First-principles data

compound  space group  system  theory  remark  result
AlH(CH₃)₂ + SiCl₄ → AlH(CH₃)Cl + SiCl₃CH₃ (gas-phase ligand exchange)  -  -  transition-state theory with Eckart tunneling on PW6B95-D3(BJ)//ωB97X-D3(BJ)  not checked against measurements  log10 of the rate constant in cm³ molecule⁻¹ s⁻¹ (100 °C, high-pressure limit) -25.6; log10 of the rate constant in cm³ molecule⁻¹ s⁻¹ (200 °C, high-pressure limit) -23.4; log10 of the rate constant in cm³ molecule⁻¹ s⁻¹ (300 °C, high-pressure limit) -21.9; log10 of the rate constant in cm³ molecule⁻¹ s⁻¹ (400 °C, high-pressure limit) -20.9
Si-site C near the boundary between SiO₂ and polar-face 4H-SiC  -  in 4H-SiC, 1.4 Å from C-face SiO₂/4H-SiC(000-1) interface 2, site coordinated by 4 C  HSE06  one site in one model; this method missed its lab check  isotropic C-13 hyperfine coupling of the atom with the most spin (charge state +1) 102.2 MHz
amorphous In-Ga-Zn-O (In:Ga:Zn = 2:1:2)  -  O atom (bonded to 4 In; to 3 In without the defect; 2.78 Å from the defect) at an O vacancy holding one H (charge -1; as H on metal; the missing O was bonded to 3 In and 1 Ga; nearest metals Ga at 1.6 Å, In at 2.2 Å, In at 2.4 Å, In at 2.5 Å and Ga at 3.4 Å)  HSE06 on r2SCAN geometries  such values missed their lab check; a learned potential made the glass; it may ionize in a larger cell; metals trap two of the electrons, and in HSE06 such forms are almost never as stable as charge +1; includes a lasting rearrangement of the glass; the sign means little, as η is near 1  quadrupole coupling C_Q of ¹⁷O 3.10 MHz
InGaZnO4  P2/m  Sn on In's site next to a vacancy of Ga, Ga and Zn ordered in rows, charge -1, spin 1/2, on the In site with 6 O at a mean 2.19 Å, about C1 symmetry, nucleus: Ga with 5 O at 1.81 to 2.14 Å, 2.14 Å from the atom with the most spin  r2SCAN on HSE06 geometries  the isotropic part lacks core polarization; in a test radical the isotropic part was over 25% off the all-electron value  isotropic ⁶⁹Ga hyperfine coupling a -48.7 MHz; axial ⁶⁹Ga hyperfine coupling b (A∥ = a + 2b) -1.01 MHz